Calculated properties

compound; space group; theory; minimum optical phonon frequency ω_min at the Γ point (imaginary modes negative) [cm^-1]
Rb₃Cl₂Br; P3̄m1, no. 164; PET-OMat-S (machine-learned potential); 59.06
Li₂O (lithium oxide); Pn3̄m, no. 224; PBE+D3; -132.9